First-principles data

At the r²SCAN+rVV10 level, a single Au adatom on W(100) (remark: the slab's magnetism may be an artefact) shows a distance to the nearest W atom (at its lowest site) of 2.76 Å, a height above the clean surface's outermost atom (at its lowest site) of 1.69 Å, a Bader charge (at its lowest site) of -0.72 e and a magnitude of its Hirshfeld spin moment (at its lowest site) of 0.01 μB.